* transition state in the aqueous cleavage of the Ga-O bond of Ga(OH)2(H2O)-OZn(OH)(H2O)2 (a cluster model of an oxide of In, Ga, Zn or Sn, such as IGZO or ITO) by OH⁻, 3 further explicit waters, etchant at 1 mol/L, hydrolysis; at this point: Ga-O breaks: ωB97M-V/SMD//B3LYP-D4 Wiberg bond index of the Ga–O bond to the leaving group 0.16, q_IAO(central Ga) 1.29 e, IAO charge q(O) of the leaving atom -1.09 e
* the second transition state in the aqueous cleavage of the Ga-O bond of Ga(OH)2(H2O)-OGa(OH)2(H2O) (a cluster model of Ga2O3) by HO2⁻ (keeping its O-O bond), 3 further explicit waters, etchant at 1 mol/L, a path on which the metal first binds the new group; at this point: H transfer: ωB97M-V/SMD//B3LYP-D4 Wiberg bond index of the Ga–O bond to the leaving group 0.72, q_IAO(central Ga) 1.34 e, IAO charge q(O) of the leaving atom -0.99 e
* the second transition state in the aqueous cleavage of the Ga-O bond of [Ga(OH)3-OSi(OH)3]⁻ (a cluster model of a silicate of Ga) by HF with H3O⁺, 3 further explicit waters, etchant at 1 mol/L, its parts already together, a path on which the metal first binds the new group; at this point: H transfer: ωB97M-V/SMD//B3LYP-D4 Wiberg bond index of the Ga–O bond to the leaving group 0.43, q_IAO(central Ga) 1.37 e, IAO charge q(O) of the leaving atom -0.92 e
* transition state in the aqueous cleavage of the Ga-O bond of [Ga(OH)3-OSi(OH)3]⁻ (a cluster model of a silicate of Ga) by water, 3 further explicit waters, in pure water, hydrolysis; at this point: Ga-O breaks: ωB97M-V/SMD//B3LYP-D4 Wiberg bond index of the Ga–O bond to the leaving group 0.15, q_IAO(central Ga) 1.33 e, IAO charge q(O) of the leaving atom -1.03 e
* transition state in the aqueous cleavage of the Ga-O bond of Ga(OH)2(H2O)-OGa(OH)2(H2O) (a cluster model of Ga2O3) by water (helped by NH3), 3 further explicit waters, etchant at 1 mol/L, hydrolysis; at this point: Ga-O breaks: ωB97M-V/SMD//B3LYP-D4 Wiberg bond index of the Ga–O bond to the leaving group 0.15, q_IAO(central Ga) 1.33 e, IAO charge q(O) of the leaving atom -0.87 e
* the first intermediate in the aqueous cleavage of the Ga-O bond of [Ga(OH)3-OSi(OH)3]⁻ (a cluster model of a silicate of Ga) by H3PO4, 3 further explicit waters, etchant at 1 mol/L, a path on which the metal first binds the new group; at this point: with the bond whole and a new group other than water on the metal: ωB97M-V/SMD//B3LYP-D4 Wiberg bond index of the Ga–O bond to the leaving group 0.57, q_IAO(central Ga) 1.36 e, IAO charge q(O) of the leaving atom -1.01 e
* intermediate in the aqueous cleavage of the Ga-O bond of Ga(OH)2(H2O)-OIn(OH)2(H2O) (a cluster model of an oxide of In, Ga, Zn or Sn, such as IGZO or ITO) by HF, 3 further explicit waters, etchant at 1 mol/L, a path on which the metal first binds the new group; at this point: with the bond whole and a new group other than water on the metal: ωB97M-V/SMD//B3LYP-D4 Wiberg bond index of the Ga–O bond to the leaving group 0.50, q_IAO(central Ga) 1.34 e, IAO charge q(O) of the leaving atom -0.86 e, new-bond Ga–F Wiberg index 0.42
* second transition state in the aqueous cleavage of the Ga-O bond of Ga(OH)2(H2O)-OSn(OH)3 (a cluster model of an oxide of In, Ga, Zn or Sn, such as IGZO or ITO) by H2O2 (keeping its O-O bond), 3 further explicit waters, etchant at 1 mol/L, a path on which the metal first binds the new group; at this point: Ga-O breaks: ωB97M-V/SMD//B3LYP-D4 Wiberg bond index of the Ga–O bond to the leaving group 0.10, q_IAO(central Ga) 1.35 e, IAO charge q(O) of the leaving atom -0.88 e
* second intermediate in the aqueous cleavage of the Ga-O bond of Ga(OH)2(H2O)-OSi(OH)3 (a cluster model of a silicate of Ga) by HF2⁻, 3 further explicit waters, etchant at 1 mol/L, a path on which the metal first binds the new group; at this point: with the bond whole and a new group other than water on the metal: ωB97M-V/SMD//B3LYP-D4 Wiberg bond index of the Ga–O bond to the leaving group 0.54, q_IAO(central Ga) 1.36 e, IAO charge q(O) of the leaving atom -1.02 e
* TS1 for Ga–O bond cleavage in Ga(OH)₂(H₂O)-OGa(OH)₂(H₂O) (Ga₂O₃ cluster model) by aqueous HF₂⁻, 3 further explicit waters, etchant at 1 mol/L, a path on which the metal first binds the new group; at this point: Ga-F forms and H transfer: ωB97M-V/SMD//B3LYP-D4 Wiberg bond index of the Ga–O bond to the leaving group 0.50, q_IAO(central Ga) 1.36 e, IAO charge q(O) of the leaving atom -0.83 e, Wiberg bond index of the forming Ga–F bond 0.10